| Compound | Symmetry | Theory | Remark | Result |
|---|---|---|---|---|
| Na2MgNb4O8 | P2/c | HSE06 | - | energy of formation -2.46 eV/atom |
| tetragonal lead titanium vanadium oxide Pb$_4$Ti$_3$VO$_{12}$ | No. 107 | r2SCAN | the magnetic order is undecided | net moment 0.00 μB/atom |
| triclinic Sn$_7$Ba$_4$Na$_2$Sb$_2$O$_{24}$ | No. 2 | r2SCAN | - | density 5.68 g/cm³; energy above competing phases 67 meV/atom; cohesive energy 4.81 eV/atom |
| tetragonal Zn$_2$Ag$_7$Pd$_2$Ru$_4$Ge$_2$Si | No. 123 | PBEsol | - | density 10.55 g/cm³; energy above competing phases 55 meV/atom; states at Fermi level 0.35 per eV per atom |